compound  space group  functional  remark  result
double perovskite BaNdMn2O6  -  DFT (PBE)  4f moments left out  largest atomic moment 2.74 μB; magnetisation 0.00 T; size of the spin polarisation at Fermi level 0.0 %; lead of parallel spins over the best other order -10 meV per magnetic atom
Hf2Ag  #139  DFT (r2SCAN)  -  net moment 0.00 μB per atom
MnV4O5  #12  DFT (r2SCAN)  -  volume 9.9 Å³ per atom
V2Ga3  P4/m  DFT (r2SCAN)  -  energy of formation -0.20 eV per atom